{"formula": "substrate-free HfO2 film 2 cation layers thick, cut parallel to the (001) plane of the tetragonal P42/nmc crystal", "case": "hkl in the 3.6 × 3.6 × 5.2 Å cell setting, O → 2 F substitution at a coverage of 2 per 25 Å² on each surface", "xc": "r²SCAN+rVV10", "remark": "not checked against measurements; the film left that phase as it relaxed, and what it became depends on the search", "layer-averaged bond length for cation layer 1 (layer 1 outermost, both faces averaged) [Å]": 2.086}
{"formula": "substrate-free Hf0.5Zr0.5O2 film 8 cation layers thick, cut parallel to the (100) plane of the tetragonal P42/nmc crystal", "case": "indexed using lattice parameters 3.6, 3.6 and 5.2 Å, alternating planes of hafnium and zirconium, uptake of 4 H2O per 37 Å² cell on each face", "xc": "r²SCAN+rVV10", "remark": "not checked against measurements", "layer-averaged bond length for cation layer 1 (layer 1 outermost, both faces averaged) [Å]": 2.111, "layer-averaged bond length for cation layer 2 (layer 1 outermost, both faces averaged) [Å]": 2.158, "layer-averaged bond length for cation layer 3 (layer 1 outermost, both faces averaged) [Å]": 2.151, "layer-averaged bond length for cation layer 4 (layer 1 outermost, both faces averaged) [Å]": 2.149}